compound  symmetry  functional  mixing energy relative to Ge₃Si₅ and Ge₃Sn₅ in the I4̄2m structure [meV per atom]
ordered Ge₀.₃₇₅Sn₀.₅Si₀.₁₂₅  I4̄2m  SevenNet-l3i5 (machine-learned potential)  17.35